First-principles data

Crystal  System  Method  Remark  Result
Si(100)-(2×1) with H-Si-Si-H surface dimers  reaction Si-H* + Cu(dmap)2 → Si-Cu(dmap)* + Hdmap (ligand exchange on a hydrogen-ended surface; dmap = 1-dimethylamino-2-propoxo), in-plane supercell area 1.18 nm²  HSE06-D3(BJ)//r2SCAN+rVV10 with a ωB97M-V cluster correction  not checked against measurements  adsorption energy before reaction, E(adsorbed) − E(separated) -0.80 eV; net reaction energy including product desorption, from separated reactants to separated products 0.49 eV; product-complex energy relative to the separated reactants (products adsorbed, not yet desorbed) -0.78 eV; energy required to desorb the gaseous product 1.27 eV
otherwise Cl-terminated Ge(001)-(2×1)  reaction SiH3CH3(g) → SiH3* + CH3* (dissociative adsorption) at the two atoms of one dimer (bare Ge and bare Ge), in-plane supercell area 2.56 nm²  rev-vdW-DF2//r2SCAN+rVV10  not checked against measurements  adsorption energy before reaction, E(adsorbed) − E(separated) -0.82 eV; reaction energy with the separated reactants as the zero of energy, to the product -1.40 eV
α-cristobalite SiO2(101) with 4.9 single silanols per nm²  reaction O-H* + SiHMe3 → O-SiMe3* + H2 (first ligand exchange), 1.63 nm² cell  HSE06-D3(BJ)//r2SCAN+rVV10 with a ωB97M-V cluster correction  not checked against measurements  E(pre-reaction complex) − E(surface) − E(gas-phase reactant) -0.45 eV; reaction energy after byproduct desorption, relative to the separated reactants -1.42 eV; reaction energy ΔE from non-interacting reactants to adsorbed products, desorption not included -1.50 eV; ΔE_des (gaseous product) 0.08 eV
hydroxylated α-Al2O3(0001), with 15.3 bridging OH per nm²  reaction O-H* + In(NMe2)3 → O-In(NMe2)2* + HNMe2 (first ligand exchange), 1.37 nm² cell  HSE06-D3(BJ)//r2SCAN+rVV10  not checked against measurements  E(pre-reaction complex) − E(surface) − E(gas-phase reactant) -2.55 eV; reaction energy after byproduct desorption, relative to the separated reactants -1.82 eV; reaction energy ΔE at the best site sampled, with reactants and products at infinite separation -1.92 eV; reaction energy ΔE from non-interacting reactants to adsorbed products, desorption not included -2.73 eV; ΔE_des (gaseous product) 0.91 eV